Computed values

| crystal | system | method | remark | result |
|---|---|---|---|---|
| Ru(0001) with adsorbed Ru(PF2) | - | optB88-vdW//rev-vdW-DF2 | the same calculation in rev-vdW-DF2 missed its lab check | formation energy ΔEf with respect to solid ruthenium and gaseous HF, PH3 and H2 -1.49 eV |
| SiBr2CH3 adsorbed on the Si-terminated Mo3Si(110) surface | - | RPBE//rev-vdW-DF2 | the same calculation in rev-vdW-DF2 missed its lab check | formation energy relative to CH4(g), SiH4(g), HBr(g) and H2(g) -1.63 eV |
| Ti(NH3)CpCl3 adsorbed on N/Ti-terminated TiN(100) | - | r2SCAN+rVV10//rev-vdW-DF2 | the same calculation in rev-vdW-DF2 missed its lab check | ΔEf (vs. Ti(s), CH4(g), HCl(g), NH3(g), H2(g)) -2.02 eV |
| O-site N in amorphous In-Ga mixed oxide ([In]:[Ga] = 1:1) | at an O site originally bonded to Ga at 1.82 Å, In at 2.03 Å, Ga at 2.11 Å, Fermi level at the conduction band minimum, against ½N2 and ½O2 | HSE06 (relaxed in HSE06) | a learned potential made the glass; not checked against measurements, and a related check on crystals missed; one site in one model | E_f (q = +1) 5.12 eV |